According to scalar-relativistic r2SCAN, an isolated neutral Ge–In atom pair (lowest electronic state found, positive if the In end is positive) has a dipole moment (0.8 Å apart) of -1.57 D, a dipole moment (0.9 Å apart) of -0.43 D, a dipole moment (1 Å apart) of 0.22 D, a dipole moment (1.1 Å apart) of -0.23 D, a dipole moment (1.2 Å apart) of 0.08 D and a dipole moment (1.3 Å apart) of 0.34 D. According to PBE0-D3(BJ), gaseous Hf(NHMe)(NMe2)3 has a dipole moment of 0.37 D, a HOMO energy of -5.71 eV, a calculated HOMO-LUMO gap of 5.41 eV, a zero-point energy of 779.0 kJ/mol, a standard entropy at 298 K of 613 J/(mol K) and a harmonic wavenumber of the strongest infrared band of 2962 cm-1. According to scalar-relativistic r2SCAN, an isolated neutral Ar–Cr atom pair (lowest electronic state found, positive if the Cr end is positive) has a dipole moment (1.1 Å apart) of 1.13 D, a dipole moment (1.2 Å apart) of 1.23 D, a dipole moment (1.3 Å apart) of 1.00 D, a dipole moment (1.4 Å apart) of 0.60 D, a dipole moment (1.5 Å apart) of 0.08 D and a dipole moment (1.6 Å apart) of -0.60 D. According to scalar-relativistic r2SCAN, an isolated neutral He–Au atom pair (lowest electronic state found, positive if the Au end is positive) has a dipole moment (0.1 Å apart) of -0.33 D, a dipole moment (0.125 Å apart) of -0.32 D, a dipole moment (0.15 Å apart) of -0.33 D, a dipole moment (0.2 Å apart) of -0.39 D, a dipole moment (0.25 Å apart) of -0.47 D and a dipole moment (0.3 Å apart) of -0.57 D. According to ωB97M-V without VV10//ωB97X-D3(BJ), gaseous Cu(NEt2) (name: (diethylamido)copper) has a dipole moment of 2.70 D. According to ωB97M-V without VV10//ωB97X-D3(BJ), gaseous c-C4HF7 (name: heptafluorocyclobutane) has a dipole moment of 1.44 D and a mean static electronic polarizability of 7.75 Å³. At the ωB97M-V without VV10//ωB97X-D3(BJ) level, gaseous GeH2(SiH3) (name: dihydrido(silyl)germanium) shows a dipole moment of 0.21 D. At the scalar-relativistic r2SCAN level, an isolated pair of neutral Zn and Br atoms (lowest electronic state found, positive if the Br end is positive) shows a dipole moment (0.25 Å apart) of 5.54 D, a dipole moment (0.3 Å apart) of 2.73 D, a dipole moment (0.35 Å apart) of 2.64 D, a dipole moment (0.4 Å apart) of 2.39 D, a dipole moment (0.45 Å apart) of 3.39 D and a dipole moment (0.5 Å apart) of 1.73 D. At the ωB97X-D3(BJ) level, gaseous W(SiClF2)Cl4 shows a dipole moment of 0.97 D. At the PBE0-D3(BJ) level, gaseous [AgEt]2 shows a dipole moment of 4.58 D, a HOMO energy of -5.34 eV, a calculated HOMO-LUMO gap of 2.95 eV, a zero-point energy of 336.4 kJ/mol, a standard entropy at 298 K of 449 J/(mol K) and a harmonic wavenumber of the strongest infrared band of 2997 cm-1. According to ωB97M-V without VV10//ωB97X-D3(BJ), gaseous Sb(OEt) (name: ethoxoantimony) has a dipole moment of 1.21 D. According to ωB97X-D3(BJ), gaseous W(SiH3)Br4 has a dipole moment of 1.31 D. At the scalar-relativistic r2SCAN level, an isolated pair of neutral Zr and Au atoms (lowest electronic state found, positive if the Au end is positive) shows a dipole moment (0.35 Å apart) of -1.09 D, a dipole moment (0.4 Å apart) of -5.33 D, a dipole moment (0.45 Å apart) of -1.87 D, a dipole moment (0.5 Å apart) of -2.03 D, a dipole moment (0.6 Å apart) of -2.96 D and a dipole moment (0.7 Å apart) of -6.23 D. At the scalar-relativistic r2SCAN level, an isolated neutral Rb–Hf atom pair (lowest electronic state found, positive if the Hf end is positive) shows a dipole moment (1.4 Å apart) of -0.80 D, a dipole moment (1.5 Å apart) of -1.14 D, a dipole moment (1.6 Å apart) of -1.51 D, a dipole moment (1.8 Å apart) of -2.49 D, a dipole moment (2 Å apart) of -3.72 D and a dipole moment (2.2 Å apart) of -5.04 D. According to ωB97M-V without VV10//ωB97X-D3(BJ), gaseous TiCp(OH)3 (name: (cyclopentadienyl)trihydroxotitanium) has a dipole moment of 2.07 D. According to scalar-relativistic r2SCAN, an isolated neutral Se–Pd atom pair (lowest electronic state found, positive if the Pd end is positive) (remark: the basis may hold a barely bound electron too tightly) has a dipole moment (0.35 Å apart) of -1.35 D. At the PBE0-D3(BJ) level, gaseous Hf(NMe2)3(dmae) (dmae: 2-dimethylaminoethoxo) shows a dipole moment of 3.79 D, a HOMO energy of -5.25 eV, a calculated HOMO-LUMO gap of 4.90 eV, a zero-point energy of 1021.3 kJ/mol, a standard entropy at 298 K of 664 J/(mol K) and a harmonic wavenumber of the strongest infrared band of 991 cm-1. At the PBE0-D3(BJ) level, gaseous WO2(OEt)2 shows a dipole moment of 3.10 D, a HOMO energy of -8.43 eV, a calculated HOMO-LUMO gap of 7.31 eV, a zero-point energy of 386.9 kJ/mol, a standard entropy at 298 K of 480 J/(mol K) and a harmonic wavenumber of the strongest infrared band of 1133 cm-1. According to scalar-relativistic r2SCAN, an isolated neutral Ru–I atom pair (lowest electronic state found, positive if the I end is positive) has a dipole moment (0.35 Å apart) of -3.35 D, a dipole moment (0.4 Å apart) of -3.40 D, a dipole moment (0.45 Å apart) of -3.78 D, a dipole moment (0.5 Å apart) of -4.15 D, a dipole moment (0.6 Å apart) of 0.47 D and a dipole moment (0.7 Å apart) of 0.63 D. At the scalar-relativistic r2SCAN level, an isolated neutral N–Xe atom pair (lowest electronic state found, positive if the Xe end is positive) shows a dipole moment (1.8 Å apart) of 3.47 D, a dipole moment (2 Å apart) of 3.46 D, a dipole moment (2.2 Å apart) of 1.12 D, a dipole moment (2.4 Å apart) of 0.88 D, a dipole moment (2.6 Å apart) of 0.62 D and a dipole moment (2.8 Å apart) of 0.40 D. At the PBE0-D3(BJ) level, gaseous ZrF(NMe2)3 shows a dipole moment of 2.04 D, a HOMO energy of -6.12 eV, a calculated HOMO-LUMO gap of 5.78 eV, a zero-point energy of 644.7 kJ/mol, a standard entropy at 298 K of 553 J/(mol K) and a harmonic wavenumber of the strongest infrared band of 2970 cm-1. At the rev-vdW-DF2 level, gaseous Ga2(OSiMe3)2H4 (from the crystal with space group C2/c, 2 formula units per primitive cell, hypothetical packing copied from the Al analogue) shows a dipole moment of 0.08 D and a mean Ga-O bond length of 1.967 Å. According to scalar-relativistic r2SCAN, an isolated neutral Al–Mo atom pair (lowest electronic state found, positive if the Mo end is positive) has a dipole moment (1.8 Å apart) of 2.16 D, a dipole moment (2 Å apart) of 0.86 D, a dipole moment (2.2 Å apart) of 1.09 D and a dipole moment (2.4 Å apart) of 1.28 D. According to PBE0-D3(BJ), gaseous BMe2(SH) has a dipole moment of 1.16 D, a HOMO energy of -7.85 eV, a calculated HOMO-LUMO gap of 7.41 eV, a zero-point energy of 228.8 kJ/mol, a standard entropy at 298 K of 326 J/(mol K) and a harmonic wavenumber of the strongest infrared band of 1116 cm-1.